{"formula": "AlGa2BSb4", "sg": "No. 156", "xc": "MACE-MPA-0 (machine-learned potential)", "remark": "without LO-TO splitting", "highest phonon wavenumber at q = 0 (without LO–TO splitting) [cm^-1]": 448}
{"formula": "Hf2TaNb5S12", "sg": "P1", "xc": "DFT-r2SCAN", "cell volume per atom [Å^3/atom]": 21.4}
{"formula": "In2CsRbSe4", "sg": "No. 187", "xc": "DFT (LDA)", "computed min. direct gap [eV]": 0.959}
{"formula": "B2Ga2Al3Sb7", "sg": "No. 160", "xc": "DFT-PBEsol", "cell volume per atom [Å^3/atom]": 25.7}
{"formula": "NaAuBaTeSe", "sg": "P2", "xc": "DFT-HSE06", "computed E_g [eV]": 2.73}
{"formula": "AlIn3Sb2As2", "sg": "No. 5", "case": "pressurized to 2 GPa", "xc": "SevenNet-l3i5 (machine-learned potential)", "remark": "without LO-TO splitting", "highest phonon wavenumber at q = 0 (without LO–TO splitting) [cm^-1]": 348}
{"formula": "Pb3HgSTe3", "sg": "No. 160", "xc": "rev-vdW-DF2", "electron effective mass m* [m₀]": 0.42}
{"formula": "Nb2S", "sg": "P4/nmm", "case": "+1% uniaxial strain along [110]", "xc": "r2SCAN+D3(BJ)", "mean density of states in a window of roughly ±0.2 eV centred on E_F [states/eV per atom]": 0.621, "energy relative to the unstrained structure [meV per atom]": 1.536, "applied uniaxial stress (σ > 0 for tension) [GPa]": 2.835}